Simulation summary

We ran r²SCAN on CsCl-type LaHg (space group Pm-3m) (no spin) and found that its crystallographic density D_x is 9.52 g/cm3, its E_coh is 2.77 eV atom⁻¹ and its DOS at the Fermi level is 1.59 per eV per atom.
We ran r²SCAN on monoclinic Ac2 Co1 O6 Re1 (space group P21/c) and found that its crystallographic density D_x is 9.98 g/cm3, its formation energy with respect to competing phases is 87 meV per atom and its E_coh is 6.23 eV atom⁻¹.
We ran PBE on tetragonal Ge1 Mn1 Pt3 (space group P4/nmm) and found that its crystallographic density D_x is 14.67 g/cm3, its formation energy with respect to competing phases is 15 meV per atom, its E_coh is 5.26 eV atom⁻¹ and its DOS at the Fermi level is 0.36 per eV per atom.
When monoclinic H4 Li1 V2 (space group C2/m) (non-spin-polarized) is calculated with r²SCAN, the crystallographic density D_x is 3.68 g/cm3, the E_coh is 3.08 eV atom⁻¹ and the DOS at the Fermi level is 0.42 per eV per atom.